Calculated properties

[r2SCAN meta-GGA] YFe2GeSi (I4mm, No. 107): reflectance (450 nm) = 40 %, reflectance (550 nm) = 46 %, reflectance (633 nm) = 51 %, reflectance (650 nm) = 52 %
[r2SCAN meta-GGA] Hf2Pt4Zn3 (C2/m, No. 12): reflectance (450 nm) = 47 %, reflectance (550 nm) = 53 %, reflectance (633 nm) = 58 %, reflectance (650 nm) = 57 %
[r2SCAN meta-GGA] Sr2Ag4In3Sn (P-4m2): reflectance (450 nm) = 53 %, reflectance (550 nm) = 70 %, reflectance (633 nm) = 73 %, reflectance (650 nm) = 73 %
[r²SCAN+rVV10] Ca3MgNi2 (C2/m, No. 12): reflectance (450 nm) = 48 %, reflectance (550 nm) = 52 %, reflectance (633 nm) = 56 %, reflectance (650 nm) = 57 %
[r2SCAN meta-GGA] Nd2Ni5B4 (C2/m, No. 12): reflectance (450 nm) = 46 %, reflectance (550 nm) = 46 %, reflectance (633 nm) = 53 %, reflectance (650 nm) = 54 %
[r2SCAN meta-GGA] Pd4Pt3Ga (C2/m, No. 12): reflectance (450 nm) = 62 %, reflectance (550 nm) = 67 %, reflectance (633 nm) = 69 %, reflectance (650 nm) = 70 %
[r2SCAN meta-GGA] Pd2ZrAl (P6_3/mmc, No. 194): reflectance (450 nm) = 51 %, reflectance (550 nm) = 45 %, reflectance (633 nm) = 38 %, reflectance (650 nm) = 36 %
[r2SCAN meta-GGA] CaPd6Bi2 (P-3m1): reflectance (450 nm) = 48 %, reflectance (550 nm) = 52 %, reflectance (633 nm) = 60 %, reflectance (650 nm) = 60 %